DFT results

Task: estimate the r²SCAN+rVV10 result for substitutional Sb on the Sn site (next to 3 S and 3 Se) in NbSn₄S₈Se₂ (space group P-3m1) (substitution level 1/16).
Answer: density of states within about 0.4 eV of the Fermi energy 0.211 states/eV per atom

Q: What does DFT-PBEsol give for a neutral Ir antisite on the W site in NbWIr₂ (space group Pmmm) (supercell size: 32 atoms)?
A: The density of states within about 0.4 eV of the Fermi energy is 0.678 states/eV per atom.